When anatase TiO2 with 1 Zn for Ti and 2 interstitial H in 8 formula units (lowest arrangement found, stress-free, space group P1, the ideal anatase cell's axes a ≤ b) is calculated with PBEsol on r²SCAN+rVV10 geometries (remark: not checked against measurements), the a-axis Born effective charge averaged over the Ti atoms is 6.34 e, the mean Born charge of titanium in the b direction is 6.35 e, the average Born effective charge of Ti along the c axis is 5.14 e, the a-axis Born effective charge averaged over the Zn atoms is 2.47 e, the mean Born charge of zinc in the b direction is 2.49 e and the average Born effective charge of Zn along the c axis is 2.87 e.
When the conversion of adsorbed CHCHCHCHCHO and adsorbed oxygen into adsorbed CHCHCHCCHO and adsorbed OH on Cu(111) is calculated with rev-vdW-DF2, the transition-state C–H bond length for the bond being broken is 1.32 Å, the transition-state H–O distance for the bond being formed is 1.37 Å, the magnitude of the imaginary frequency at the transition state in the rigid-slab approximation is 1220 cm-1, the net Bader charge of the adsorbate at the transition state is -1.58 e and the ΔE_ZPE‡ for the forward reaction is -0.15 eV.
When a shorted capacitor of monoclinic (P21/c) Hf0.5Zr0.5O2 (001) between Si-ended CoSi2(001) electrodes (8 cation planes thick, ordered alloy, clamped to the polar phase's lattice, twofold axis a along the polar phase's long axis, fluorite-type CoSi2 strained to fit the film, abrupt single-domain model) is calculated with LDA on r²SCAN+rVV10 geometries (remark: not checked against measurements; the electrode is strained by up to 5.1%), the magnitude of the film's internal electric field along the surface normal is 0.0 MV/cm.
When the S + Te system (two neutral atoms in free space) (lowest electronic state found, relative to the separate atoms) is calculated with scalar-relativistic CCSD(T) (remark: not checked against measurements; the basis may hold a barely bound electron too tightly), the interatomic potential energy U(r) at r = 0.4 Å is 2805.3 eV.